Calculated properties

According to r2SCAN, Ga2In3Sc3N8 [#10] has a shortest bond length from Sc to its first coordination sphere of 2.207 Å and a longest Sc bond length in the first coordination shell of 2.292 Å.